Simulation summary

## AlTaHfC (space group P-6m2)
r2SCAN+rVV10 results
net spin moment: 0.0 μ_B/atom

## SrO(100)/tetragonal PbTiO3(100) heterointerface
r2SCAN+rVV10 with HSE06 band edges results
valence band offset Ev(film) − Ev(substrate): -0.587 eV
conduction band offset Ec(film) − Ec(substrate): 1.33 eV